compound & symmetry & case & method & result \\
\hline
RaMgSbH & P3m1 & on the lattice of RaMgAsH & PET-MAD-S 1.6 (machine-learned potential) & elastic modulus C$_{44}$ 27.87 GPa; ν$_{H}$ 0.310; longitudinal acoustic velocity (polycrystalline average) 3.568 km s⁻¹; polycrystalline shear wave velocity 1.872 km s⁻¹; θ$_{D}$^el 214.5 K \\
BiCsTe$_{2}$ & R3m & - & DFT-LDA & polycrystalline shear modulus in the Voigt-Reuss-Hill approximation 15.40 GPa; VRH Young's modulus 39.53 GPa; elastic modulus C$_{11}$ 45.87 GPa; elastic modulus C$_{12}$ 20.19 GPa; elastic modulus C$_{13}$ 22.00 GPa \\
ZrRuSi & P-62m & - & SCAN & mean density of states in a window of roughly ±0.2 eV centred on E$_{F}$ 0.420 states/eV per atom \\
SrCu2O2 & I41/amd & +2% biaxial strain in the (100) plane & HLE16 & CBM effective mass 0.80 m0 \\